Computed values

GGA-PBEsol gives La3YO6 [Cm] (-2% biaxial strain in the (001) plane) a first-shell Y bond distance (max.) of 2.665 angstrom and a lattice strain Δd/d0 of the (001) planes of 1.105 %.

GGA-PBE gives ordered Y3Ta0.5Nb0.5O7 [C2/m] (+0.75% biaxial strain in the (010) plane) a first-shell Y bond distance (max.) of 2.615 angstrom and a lattice strain Δd/d0 of the (010) planes of -0.608 %.

GGA-PBEsol gives M'-yttrium tantalate [P2/c] (-3.6% biaxial strain in the (001) plane) a first-shell Y bond distance (max.) of 2.357 angstrom and a lattice strain Δd/d0 of the (001) planes of 2.613 %.

r²SCAN gives YLuSi2O7 [C2] (-0.8% uniaxial strain along [001]) a first-shell Y bond distance (max.) of 2.341 angstrom and a mean lateral strain ε_lat of 0.278 %.

r²SCAN predicts that YScAlN3 [Imm2] (+1.2% uniaxial strain along [001]) has a first-shell Y bond distance (max.) of 2.398 angstrom and a mean lateral strain ε_lat of -0.259 %.

GGA-PBEsol predicts that YSc2InN4 [Pmm2] (-2% biaxial strain in the (001) plane) has a first-shell Y bond distance (max.) of 2.380 angstrom and a lattice strain Δd/d0 of the (001) planes of 1.224 %.

r²SCAN predicts that YSc4InN6 [C2/m] (+0.8% biaxial strain in the (001) plane) has a first-shell Y bond distance (max.) of 2.387 angstrom and a lattice strain Δd/d0 of the (001) planes of -0.370 %.

r²SCAN predicts that Y2NBr3 [Ibam] (at 3 GPa) has a first-shell Y bond distance (max.) of 2.237 angstrom and a (V − V0)/V0 of -4.834 %.

GGA-PBEsol gives YScInN3 [Imm2] a first-shell Y bond distance (max.) of 2.373 angstrom.

r²SCAN predicts that YLuTa2O8 [C2] (-2.4% biaxial strain in the (001) plane) has a first-shell Y bond distance (max.) of 2.405 angstrom and a lattice strain Δd/d0 of the (001) planes of 2.156 %.

r²SCAN predicts that YIn2N3 [C2/c] (-1.5% biaxial strain in the (001) plane) has a first-shell Y bond distance (max.) of 2.416 angstrom and a lattice strain Δd/d0 of the (001) planes of 0.804 %.

GGA-PBEsol predicts that In2YAl3N6 [Cm] (+0.5% biaxial strain in the (001) plane) has a first-shell Y bond distance (max.) of 2.224 angstrom and a lattice strain Δd/d0 of the (001) planes of -0.470 %.

r²SCAN predicts that YNbO4 [P21/c] (-1.2% biaxial strain in the (001) plane) has a first-shell Y bond distance (max.) of 2.337 angstrom and a lattice strain Δd/d0 of the (001) planes of 0.976 %.

GGA-PBE gives YScGa4N6 [Cm] (-2.4% biaxial strain in the (001) plane) a first-shell Y bond distance (max.) of 2.330 angstrom and a lattice strain Δd/d0 of the (001) planes of 2.270 %.

GGA-PBE predicts that YAlTaNbO8 [P2] (+1% uniaxial strain along [010]) has a first-shell Y bond distance (max.) of 2.319 angstrom and a mean lateral strain ε_lat of -0.277 %.

GGA-PBE gives Y2Fe5Ni5 [Amm2] a first-shell Y bond distance (max.) of 3.238 angstrom.